DFT results

- P_Ta defect 0.8 Å beneath the Si-terminated (10-12) surface of TaSi2, P displaced from the lattice site after relaxation: BEEF-vdW on rescaled rev-vdW-DF2 geometries (remark: the same calculation in rev-vdW-DF2 missed its lab check on pure metals; reference state: metastable, as a structure with a displaced host atom lies lower) segregation energy (from the like site 4.2 Å deep, negative if this site is favored) -2.22 eV
- polar orthorhombic (Pca21) HfO2 with Sc on 3.12% of the cation sites and H on 1.56% of the anion sites, stress-free, one quasi-random Hf31ScO63H cell, single domain, axis 1 the long one and 3 along the polarization as counted from fluorite: DFT-PBEsol (remark: not checked against measurements) piezoelectric constant e33 -1.27 C/m², piezoelectric constant e31 -1.48 C/m², piezoelectric constant e32 -1.37 C/m², piezoelectric constant e15 -0.23 C/m², piezoelectric constant e24 0.64 C/m²
- α-quartz SiO2, fluorine–arsenic defect pair (F(i)–As(Si)), charge -1, spin 1/2, about C1 symmetry, nucleus: As with 4 O at 1.77 to 1.86 Å and 1 F at 1.84 Å, part of the defect and with the most spin: PBEsol on HSE06 geometries (remark: this charge is never the stable one; the isotropic part lacks core polarization; in a test radical the isotropic part was over 25% off the all-electron value) isotropic ⁷⁵As hyperfine coupling a 4575 MHz, axial ⁷⁵As hyperfine coupling b (A∥ = a + 2b) 74.5 MHz
- O-vacancy defect in a-InGaZnO4 cooled at 270 K ps⁻¹, model 2 (168 atoms/cell): DFT-r2SCAN (remark: a learned potential made the glass; not checked against measurements; corrected for the glass's own relaxation) long-range migration barrier from the deepest site (charge +2) 1.45 eV
- beta-Ga2O3, hydrogen–lithium defect pair (H(i)–Li(Ga)), lowest formation energy configuration for each q: DFT-HSE06 (remark: the supercell may bias an open shell's anisotropy; not checked against measurements) transition level above the valence band top at a hydrostatic volume change of -1.5% (0/-1) 1.320 eV, transition level above the valence band top at a hydrostatic volume change of +1.5% (0/-1) 1.358 eV, transition level above the valence band top at -2% biaxial strain in the (001) plane (0/-1) 1.251 eV, transition level above the valence band top at +2% biaxial strain in the (001) plane (0/-1) 1.354 eV, transition level above the valence band top at -1% strain under uniaxial stress along [100] (0/-1) 1.306 eV, transition level above the valence band top at +1% strain under uniaxial stress along [100] (0/-1) 1.372 eV
- slab of AlN(10-10) with one NH2 adsorbed at each top-layer Al site and one H at each top-layer N site, etch step *Al + *NH2 + HF(g) + H2O(g) → *Al-F + H2O(g) + NH3(g) (HF turning NH2 into NH3, with H2O as the proton's relay), periodic slab with a lateral area of 0.93 nm²: rev-vdW-DF2//r2SCAN+rVV10 (remark: not checked against measurements) activation barrier (from an intermediate) 0.40 eV, transition-state energy (relative to the separated reactants) -1.16 eV, reverse barrier (from the adsorbed products) 0.26 eV
- HNEtMe adsorbed on bare cubic TaN(100), distorted, molecular adsorbate, areal density 0.65 nm⁻²: r2SCAN+rVV10 (remark: the thin slab distorts; the surface is metastable, as it has a lower form) net Bader charge on the adsorbate 0.01 e, work function change on adsorption -0.61 eV
- single Sc adatom on free-standing pristine graphene: HSE06+rVV10 on r2SCAN+rVV10 geometries (remark: not checked against measurements; assumes that the spin changes freely) barrier to pass through the sheet from where it lands 7.76 eV